hybrid DFT (HSE06) gives a sulfur–iron defect pair (S(O)–Fe(Ga)) in beta-Ga2O3 (charge +2, spin 5/2, on the O site with 3 Ga at a mean 1.91 Å and the Ga site with 6 O at a mean 2.00 Å, about C1 symmetry, nucleus: S with 1 O at 1.67 Å, 2 Ga at 2.25 to 2.37 Å and 1 Fe at 2.63 Å, part of the defect, 2.63 Å from the atom with the most spin) (remark: the isotropic part lacks core polarization) a ³³S principal hyperfine coupling constant of smallest magnitude of 10.8 MHz, a ³³S A-tensor eigenvalue with the middle absolute value of 11.6 MHz and a ³³S principal hyperfine coupling constant of largest magnitude of 15.4 MHz.
PBEsol ΔSCF on r²SCAN+rVV10 geometries predicts that a C atom (bonded to 2 H, N and C) of intact adsorbed HNEtMe on Si-terminated bare CoSi2(111) surface (outermost trilayer Si-Co-Si) (coverage 0.91 per nm²) (remark: not checked against measurements) has a core-level C 1s binding-energy shift (relative to C bonded to 2 H, N and C in gaseous HNEtMe, after adding the adsorbate-free surface's work function) of -0.11 eV.
r²SCAN+rVV10 gives a single Pd adatom on 1L-MoTe2 a dTS(ad–Te), shortest, lowest-barrier hop of 2.55 Å, a vertical distance above the clean surface's outermost atom at the saddle of the minimum-barrier hop of 1.80 Å, a Bader charge at the transition state for the most favourable hop of -0.10 e and a magnitude of the Hirshfeld atomic spin population N↑ − N↓ of the adatom at the easiest hop's saddle point of 0.00 μB.
r²SCAN ΔSCF on r²SCAN+rVV10 geometries gives an Al atom (bonded to 9 Pt of the surface) of the adsorbed product of the step AlMe2* → AlMe* + Me* (earlier: AlMe3 monomer dissociates at its bond to Me) on bare Pt(111) (coverage 0.94 per nm²) (remark: not checked against measurements; one Me had left the Al atom beforehand, which the equation doesn't show; the program warned about the relaxation's electronic state; the product may have lower forms) a core-level Al 2p3/2 binding-energy shift (relative to Al bonded to 3 C in gaseous AlMe3, after adding the adsorbate-free surface's work function) of -0.81 eV, an initial-state part of the Al 2p3/2 shift (relative to Al bonded to 3 C in gaseous AlMe3, after adding the adsorbate-free surface's work function) of 2.49 eV and a final-state (screening) part of the Al 2p3/2 shift (relative to Al bonded to 3 C in gaseous AlMe3, after adding the adsorbate-free surface's work function) of -3.30 eV.
HSE06 on r²SCAN geometries predicts that a Ga atom (bonded to 4 O at 1.81 to 1.91 Å) in amorphous oxide with a metal composition of In:Ga:Zn = 2:3:1 (defect-free, quenched sample 3) (remark: such values missed their lab check; a learned potential made the glass) has a gallium-71 quadrupolar coupling C_Q of 9.3 MHz.
harmonic transition-state theory on rev-vdW-DF2 predicts that the reaction Al(N(CH3)2)* + H* → Al* + HN(CH3)2* on Al-terminated Ni2Al3(10-11) (remark: this method missed its lab check on barriers; the saddle is only one stage's, and another may be higher; DFT didn't follow the whole path) has a log10 k_fwd (s⁻¹ per site, unit coverages) at 200 °C of -2.7, a log10 k_fwd (s⁻¹ per site, unit coverages) at 300 °C of 0.2, a log10 k_fwd (s⁻¹ per site, unit coverages) at 400 °C of 2.3 and a log10 of the site-normalized backward rate constant in s⁻¹ at unit coverages, 300 °C of 2.4.
harmonic transition-state theory on r²SCAN+rVV10//rev-vdW-DF2 gives SiH2I2* dissociation to SiH2I* and I* on the Ni/Si-terminated NiSi(111) surface at a preadsorbed Ni coverage of 7.8 nm⁻² (1.16 nm² cell) (remark: the same calculation in rev-vdW-DF2 missed its lab check on clean surfaces' barriers; a bond is so stretched that an adsorbate may be little more than its pieces; the path may rise further; only an estimate, as no saddle converged; further bonds break past the saddle) a log10 of the site-normalized backward rate constant in s⁻¹ at unit coverages, 300 °C of 8.3.
rev-vdW-DF2 predicts that SiIOH* dissociation to SiOH* and I* on Mo/Si-terminated t-MoSi2(110) (remark: this method missed its lab check; the saddle has no imaginary mode on a rigid slab) has an activation energy (Ea) relative to the adsorbed reactant state of 0.00 eV.
ωB97M-V/C-PCM//B3LYP-D4 predicts that the aqueous cleavage of the Si-Si bond of SiH3-SiH3 (a cluster model of silicon) by water (no further explicit waters, etchant at 1 mol/L, direct path with no adduct) (remark: this method missed its lab check; a structure keeps a stray imaginary mode) has a G(reactant complex) − G(separated reactants) at 25 °C of 13.2 kJ mol⁻¹.
HSE06 (partly with r²SCAN force constants) + T-matrix predicts that a substitutional tin impurity (Sn(C)) in diamond (C) (neutral) (remark: not checked against measurements; from a small supercell, whose images affect the defect strongly) has a lowest resonance frequency in phonon scattering from the phase shifts, including broad resonances of 6.5 THz.
DFT-PBEsol gives the band of the Al-O stretch of OH bonded to two Al and Hf (one mode per cell) at the reacting site before the step O-H* + O-Hf(OH)3* → (O)2Hf(OH)2* + H2O (earlier: HfCl4 binds at O-H and loses Cl as HCl, then H2O replaces the grafted group's Cl with OH, releasing HCl (three times)) on hydroxylated α-Al2O3(0001), with 15.3 bridging OH per nm² (1.4 nm² cell) a d_avg of the bonds involved in the stretching mode of 1.855 Å.
rev-vdW-DF2 gives CH2 adsorbed on CO-precovered Ru(0001) with 9.8 CO per nm² (1.02 nm² cell) (remark: this method missed its lab check on clean surfaces) a formation energy ΔEf with respect to gaseous CH4 and H2 of 0.56 eV and a ΔE_ads relative to the clean surface (positive = weaker adsorption) of 0.16 eV.
harmonic transition-state theory on optB88-vdW//rev-vdW-DF2 predicts that the reaction NiCl2* → NiCl* + Cl* on Al/Ni-terminated NiAl(110) precovered with 5.3 C2H5 per nm² (0.94 nm² cell) (remark: the same calculation in rev-vdW-DF2 missed its lab check on clean surfaces' barriers; an adsorbed state may be short-lived; the layer rearranges into a lower form than its reference; the layer has a lower arrangement that the search missed; the saddle has no imaginary mode on a rigid slab; counts from the reactant's rearranged layer; the top may be too high, as its layer is in a higher form than the reactant's) has a log10 of the site-normalized backward rate constant in s⁻¹ at unit coverages, 300 °C of 2.5.
r²SCAN on HSE06 geometries predicts that substitutional cobalt on the silicon site (Co(Si)) in sinoite (Si2N2O) (charge 0, spin 5/2, about C1 symmetry, nucleus: Si with 1 O at 1.62 Å and 3 N at 1.71 to 1.73 Å, 2.98 Å from the atom with the most spin) has a N↑ − N↓ in the atom's Voronoi cell of 0.018 electrons.
RPBE on r²SCAN geometries predicts that vacancy-assisted iron migration in RuSi (space group Pm-3m) (on Ru's site, paired with a vacancy of Ru) (remark: not checked against measurements; an upper bound; activation energies built on it missed their lab check) has an Em (3D) of 3.56 eV and an E_saddle,max (solute hops) − E_min (solute–vacancy pair) of 2.97 eV.
r²SCAN on r²SCAN+rVV10 geometries predicts that a Si atom (bonded to 3 H and N; one of 2 alike) of intact adsorbed trisilylamine on bare, unpassivated (001) surface of the monoclinic polymorph of HfO2 (coverage 0.95 per nm²) (remark: the surface is metastable, as it has a lower form; at best metastable, as a reacted form is lower; a bond of the surface opens) has a ground-state Bader charge of Si of 2.72 e, a final-state partial charge on Si from Bader analysis, including the charge of the core hole of 2.09 e, a gain in QTAIM electron population of the adsorbate due to the core hole (exaggerates the charge transfer) of 0.14 and an initial-state Si 2p3/2 CLS range over like atoms (max − min) of 0.05 eV.
harmonic transition-state theory on optB88-vdW//rev-vdW-DF2 predicts that the reaction Cu(hfac)2* → Cu(CF3C(O)CC(CF3)O)(hfac)* + H* on Al-terminated θ-CuAl2(001) precovered with 1.6 CH3CH(CH2)CH3 per nm² (1.83 nm² cell, hfac: hexafluoroacetylacetonate) (remark: the same calculation in rev-vdW-DF2 missed its lab check on clean surfaces' barriers; the layer has a lower arrangement that the search missed; the surface itself rearranges; the layer rearranges into a lower form than its reference; may be too fast, as any rise to the separated fragments isn't counted) has a log₁₀ of the reaction probability per gas-surface collision at 300 °C, without blocking by the layer of 0.0.
ωB97X-D3(BJ) predicts that gaseous Y(SiClF2)Cl2 has a dipole moment of 0.58 D.
rev-vdW-DF2 on r²SCAN+rVV10 geometries gives the reaction Ta-O + HCl → Ta-Cl + H-O of one molecule with one Ta-O bond in Ta2O5 with an amorphous structure (at one 1.9 Å bond picked as typical, with the attacked Ta bonded to 6 O, and the leaving O to 2 Ta at an angle of 141° to the bond) (remark: the same calculation in r2SCAN+rVV10 missed its lab check on reaction energies; a learned potential made the glass; other bonds change too; the search is unsure in glasses with a metal; the molecule splits at another bond first; the attacked bond doesn't fully break) an overall reaction energy from the free gas molecule and guest-free glass to the product (negative if downhill) of 1.17 eV.
RPBE ΔSCF on r²SCAN+rVV10 geometries gives a surface Ta atom (bonded to 3 N, and to Mo of the adsorbate; level with the adsorbate-free surface's top heavy atom) beside reacted MoCl5 (split into Cl2Mo (on Ta) and 3 × Cl (on Ta)) on bare θ-TaN(0001), ending in Ta (coverage 1.12 per nm²) (remark: its lab check passed, but had no case like this; the surface is metastable, as it has a lower form; other products may be lower) a XPS chemical shift of Ta 4f7/2 from the substrate component of -1.13 eV.
rev-vdW-DF2 predicts that the reaction AlH(dmap)* → AlH* + dmap* on Al/Cu-terminated η2-CuAl(001) (axes b < c < a) (dmap: 1-dimethylamino-2-propoxide) (remark: this method puts whole depositions too far uphill) has a reaction energy at infinite separation of the adsorbed species of 0.38 eV.
RPBE predicts that Zn at the coincidence interface of Ru(0001) with TiN(001) (one solute atom per 1.01 nm², matched at 16:11 surface cells, rotated by 4.3°, TiN strained by 3.1% and -0.2%) (remark: not checked against measurements; an idealized interface, with no sites tried inside the TiN) has a solute segregation energy to the lowest-energy site from a substitutional site in bulk Ru (negative if bound) of -1.06 eV.
DFT (r2SCAN) gives interstitial Br in Ti2N (space group P42/mnm) (most stable site, Br next to 8 Ti and 4 N) (remark: rough, from a coarse k-mesh) a trace of the relaxation volume tensor of 15.1 Å³.
r²SCAN+rVV10 predicts that one hafnium atom on an unsupported, defect-free monolayer of 1T-SnS2 (remark: this method missed its lab check; may not be converged; a lower state that displaces an atom of the sheet isn't counted) has a binding energy at the most stable site, relative to the free atom (positive = bound) of 6.60 eV and an energy relative to bulk Hf at its deepest site of 0.08 eV.